Formula	Space group	Case	Functional	Remark	Formation enthalpy [eV atom⁻¹]	experiment
Ta2CoB2	Immm	-	PET-OMat-S (machine-learned potential)	-	-0.66	-
Na3LuCl6	R3	-	DFT-r2SCAN	-	-2.30	-
monoclinic AgSbS$_2$	C2/c	C2/c symmetry prior to optimization	PET-OMat-S (machine-learned potential)	-	-0.20	AgSbS2 (phase not stated): formation enthalpy -103 kJ/mol (298 K, EMF)
orthorhombic TaMoN$_2$	Pmma	-	DFT (LDA)	doubtful: it includes the strain energy of another functional's geometry	-1.09	-